DFT results

amorphous HfO2 with 6.7 OH/nm², reaction SnCl4 → SnCl3* + Cl*, in-plane cell area 1.19 nm²; r2SCAN+rVV10 (remark: one patch of a glass that a learned potential made); Sn-O distance at the transition state (a bond that the reaction forms): 2.02 Å; Cl-Hf distance at the transition state (a bond that the reaction forms): 2.76 Å; Sn-Cl distance at the transition state (a bond that the reaction breaks): 3.56 Å; lower bound on the transition state's imaginary frequency: 63 cm-1